DFT results

r2SCAN meta-GGA run on orthorhombic La3ZnO6 (Cmc2_1, No. 36) finished: formation energy = -3.0 eV per atom
r2SCAN meta-GGA run on SrHf4N6 (C2/m) finished: formation energy = -1.8 eV per atom
DFT (PBEsol) run on SrPd5 (P6/mmm) finished: formation energy = -0.3 eV per atom
r2SCANh run on monoclinic Cu4GaAl3(SO4)8 (C2/m, No. 12) finished: formation energy = -1.7 eV per atom